1. substitutional N on the O site in amorphous In-Zn-O (In:Zn = 1:5), in place of an O atom that was bonded to four Zn atoms at 1.93, 1.99, 2.04 and 2.07 Å: HSE06 (relaxed in HSE06) (remark: a learned potential made the glass; not checked against measurements, and a related check on crystals missed; the RPA puts such levels lower in energy; one site in one model) (+/-) thermodynamic transition level below the conduction band edge 0.27 eV
2. H-saturated 4H-SiC(0001̄), neutral B atom on Si's site, periodic surface cell, 0.98 nm²: r²SCAN+rVV10 average bond distance ⟨r⟩ to the surrounding host atoms for B in the second atomic plane 1.73 Å, mean length of the B atom's bonds to the host (in the fourth atomic layer) 1.76 Å, mean bond length ⟨d(B–host)⟩ for B at a site in the 6th atomic layer 1.77 Å
3. amorphous In-Ga oxide (In:Ga = 1:2), O atom (bonded to 2 In and 1 Ga; 2.87 Å from the defect) at interstitial H (charge -1; as H on metal; nearest metals In at 1.8 Å, Ga at 1.9 Å, Ga at 3.2 Å, In at 3.3 Å and Ga at 3.7 Å): HSE06 on r²SCAN geometries (remark: such values missed their lab check; a learned potential made the glass; usually not the lowest form at this charge) C_Q (e²qQ/h) of ¹⁷O 5.45 MHz
4. SiO₂/strained-Si₀.₇₅Ge₀.₂₅(110) (in-plane lattice constant of Si), O atom (bonded to 2 Si at 1.61 to 1.62 Å with an angle of 153°; 2.5 Å from the defect's centre; 4.9 Å into the amorphous SiO2 from the interface) at an O vacancy (charge 0; 5.5 Å into the amorphous SiO2 from the interface) in a stack: HSE06 ΔSCF (remark: atoms' shifts narrowly missed their lab check; one small model of the interface) O 1s binding energy shift relative to the average inside the defect-free amorphous SiO₂ -0.10 eV
5. TS for the gas-phase reaction of Al(CH₃)₃ with SiH₃OH to give Al(OSiH₃)(CH₃)₂ and CH₄, singlet path; second reactant: a molecular model of a lone silanol, in its smallest model; surface modeled: silica: ωB97X-D3(BJ) length of the breaking Al–C bond 2.11 Å, MBO(Al–C) for the breaking bond 0.71, length of the breaking H–O bond 1.14 Å, MBO(H–O) for the breaking bond 0.51, distance between the Al and O atoms of the bond being made 1.91 Å, Al–O Mayer bond order (forming bond) 0.54
6. V_O defect in amorphous In-Ga-Zn oxide, In/Ga/Zn = 3/2/1, realization no. 3 of the 174-atom cell, electron chemical potential at the CBM, atomic reference ½O₂: r2SCAN (remark: a learned potential made the glass; not checked against measurements; corrected for the glass's own relaxation) formation plus migration energy for long-range diffusion, from the lowest-energy site, charge state +2 2.73 eV
7. isolated neutral Tc–Pt atom pair, lowest of the calculated electronic states: scalar-relativistic r²SCAN energy of the second-lowest electron configuration found relative to the lowest at r = 1.5 Å 0.55 eV, energy of the second-lowest electron configuration found relative to the lowest at r = 1.6 Å 0.03 eV, energy of the second-lowest electron configuration found relative to the lowest at r = 1.8 Å 0.54 eV, energy of the second-lowest electron configuration found relative to the lowest at r = 2 Å 0.79 eV, energy of the second-lowest electron configuration found relative to the lowest at r = 2.2 Å 0.89 eV
8. adsorbed CF₂ on bare Co(0001), adsorbed without dissociation, 1.19/nm²: vdW-DF2 (remark: at best metastable, as a reacted form is lower in r2SCAN+rVV10) min. d(C–Co), adsorbate C to surface Co 1.98 Å
9. rock-salt scandium monoselenide in Fm3̄m, r²SCAN geometry: r²SCAN + Boltzmann transport with a constant mean free path (remark: this method missed its lab check; the lattice has imaginary phonons at 295 K in one or more functionals) Hall carrier concentration n_H at 295 K (from the magnitude of the mean R_H) 3.12 ×10²² cm⁻³, Hall mobility μ_H at 295 K per nanometer of mean free path 2.09 cm2/V·s
10. wurtzite AlN in P63mc, N on Al's site, net spin 1 μB at charge -1 and 2 μB at charge -2: DD-r²SCAN (remark: from an extrapolated curve; such values missed their lab check) lattice relaxation energy in charge state -2, starting from the relaxed structure of charge state -1 4.12 eV
11. gas-phase reaction WF4Cl2 → WF4Cl + Cl: PBE0-D3(BJ) BDE at 298 K 289.2 kJ mol⁻¹, ΔS_rxn at 298 K and 1 bar 158 J/(mol K)
12. the gas-phase abstraction VCl4 + H → VCl3 + HCl: transition-state theory with Eckart tunneling on CCSD(T)//ωB97X-D3(BJ) (remark: not checked against measurements; its basis overbinds saddles with such heavy atoms, so the barrier is probably too low) log₁₀ of the second-order rate constant (cm³ molecule⁻¹ s⁻¹) in the infinite-pressure limit at 100 °C -12.3, log₁₀ of the second-order rate constant (cm³ molecule⁻¹ s⁻¹) in the infinite-pressure limit at 200 °C -11.8, log₁₀ of the second-order rate constant (cm³ molecule⁻¹ s⁻¹) in the infinite-pressure limit at 300 °C -11.5, log₁₀ of the second-order rate constant (cm³ molecule⁻¹ s⁻¹) in the infinite-pressure limit at 400 °C -11.2
13. H2 adsorbed on Sc/Si-terminated ScSi(010) (axes c < a < b): detailed balance with unit sticking on optB88-vdW//rev-vdW-DF2 (remark: the same calculation in rev-vdW-DF2 missed its lab check on binding energies) log10 k_des (s⁻¹) at 200 °C 11.8, log10 k_des (s⁻¹) at 300 °C 12.1, log10 k_des (s⁻¹) at 400 °C 12.2
14. monoclinic hafnia in P2₁/c, interstitial Au, net spin moment: 1 μB for charge 0, 0 μB for charge -1: HISS (remark: one charge is never the lowest (negative U); one vibration describes it poorly; such values missed their lab check) HR factor, q = 0, starting at the q = -1 geometry 69, effective phonon energy at charge 0, 0/-1 configuration coordinate 22 meV, HR factor, q = -1, starting at the q = 0 geometry 52, effective phonon energy at charge -1, 0/-1 configuration coordinate 21 meV, luminescence band width at 0 K for capture of an electron by the defect with charge 0 0.39 eV
15. the gas-phase dissociative ionization e⁻ + AlCl(NMe2)2 → Al(NMe2)2 + Cl⁺ + 2 e⁻: PBE0-D3(BJ)//ωB97X-D3(BJ) (remark: not checked against measurements) thermochemical onset at 0 K 18.09 eV
16. sphalerite (zinc sulphide), H–vacancy complex (Hᵢ–V_Zn), ground-state structure at each charge state q: r2SCAN (remark: not checked against measurements) V_rel (q = -1, E_F = VBM) -5.0 Å3, relaxation volume in charge state -1 with the Fermi level at the conduction band minimum -14.4 Å3, sensitivity of the defect formation energy to biaxial tensile strain in the (001) plane, charge state -1, electron chemical potential at the VBM 20 meV/%, rate of change of the formation energy with uniaxial-stress tensile strain along [110], q = -1, Fermi energy at the valence band edge, lowest value over orientations 3 meV/%, formation energy change per unit tensile strain under [110] uniaxial stress, highest value over orientations, q = -1, E_F at the valence band maximum 17 meV/%
17. In₃AlAs₄ in P4̄3m, interstitial Ta, ordered alloy: HSE06 (remark: a lower state may be missing; a charge may not be stable; a further charge may be stable; this method missed its lab check) most positive stable charge state 5 e
18. the gas-phase ion-pair formation e⁻ + Mo(OAc)3 → Mo(OAc)2⁺ + OAc⁻ + e⁻: B2GP-PLYP-D3(BJ)//ωB97X-D3(BJ) (remark: not checked against measurements) thermochemical onset at 0 K 8.29 eV
19. low-density amorphous SiO₂ with a single Mg interstitial, +1 charge state, Fermi level at the middle of the gap, averaged over supercells using the most stable site in each: r2SCAN (remark: not checked against measurements; the glass is a bond-switching model) formation energy with μ_Mg = E(bulk Mg) 0.73 eV, insertion energy relative to an isolated Mg atom -0.98 eV
20. amorphous 4:1:1 indium-gallium-zinc oxide, O atom (neighbours Zn at 1.94 Å (which has 5 O), In at 2.10 Å (6 O), In at 2.19 Å (6 O), In at 2.27 Å (6 O)), quenched sample no. 4, free of defects: HSE06 ΔSCF on r²SCAN geometries (remark: not checked against measurements; a learned potential made the glass) XPS chemical shift ΔE_b of the O 1s level relative to its mean in the defect-free film -0.39 eV
21. single Sb atom adsorbed on a suspended 2H-WSe₂ monolayer: r²SCAN+rVV10 (remark: such values missed their lab check) (+/0) thermodynamic transition level above the valence band edge 0.10 eV, (+/0) thermodynamic transition level below the conduction band edge 1.60 eV, charge-state transition energy E(+1/0) on the absolute vacuum scale -5.24 eV, (0/-) thermodynamic transition level above the valence band edge 1.88 eV, (0/-) thermodynamic transition level below the conduction band edge -0.18 eV, charge-state transition energy E(0/-1) on the absolute vacuum scale -3.46 eV
22. amorphous SiO2 with 4.1 OH per nm², etch step (*O)3SiF + HCOOH(g) → (*O)2SiF(OCHO) + *OH (HCOOH breaking the Si-O back bond), at the Si that starts bonded to F at 1.59, O at 1.60, O at 1.61 and O at 1.63 Å, whose 1.63 Å bond breaks, 1.45 nm² cell: transition-state theory on RPBE//r²SCAN+rVV10 (remark: r2SCAN+rVV10 missed its lab check on barriers; one patch of a glass that a learned potential made; one site of one small amorphous model; the reference surface relaxed to a lower form; the surface is metastable, as it has a lower form) common logarithm of the rate in s⁻¹ per empty site for crossing the barrier from the gas at 1 Torr and 250 °C -11.4, common logarithm of the rate in s⁻¹ per empty site for crossing the barrier from the gas at 1 Torr and 600 °C -6.6
23. Si(100)-(2×1):H with one H on each dimer atom, etch step H2O2(g) → H2O (near the surface, with no covalent bond to it) + O (on its neighbour Si and the site's own Si), with the surface's Si-Si (the named bond) parted (the first reaction of H2O2 near the Si-Si back bond of (*Si)2Si(OH)2; once the site has reacted with 1 H2O), 1.18 nm^2 surface supercell: transition-state theory on RPBE//r²SCAN+rVV10 (remark: r2SCAN+rVV10 missed its lab check on barriers; another bond may react more easily) log10 of the pseudo-first-order rate constant in s⁻¹ per free site, from the gas at 1 Torr and 25 °C -10.1, log10 of the pseudo-first-order rate constant in s⁻¹ per free site, from the gas at 1 Torr and 250 °C -5.3, log10 of the pseudo-first-order rate constant in s⁻¹ per free site, from the gas at 1 Torr and 600 °C -2.5, log10 k_ads→TS (s⁻¹) at 25 °C, adsorbed state as reactant -0.7
24. amorphous 2:2:1 indium-gallium-zinc oxide, O atom (bonded to 1 In, 2 Ga and 1 Zn; 3.75 Å from the defect) at interstitial H (charge +1; as a hydroxyl; nearest metals Zn at 2.4 Å, Zn at 2.4 Å, In at 2.7 Å, In at 3.4 Å and Ga at 3.5 Å): HSE06 on r²SCAN geometries (remark: such values missed their lab check; a learned potential made the glass) C_Q (e²qQ/h) of ¹⁷O 2.99 MHz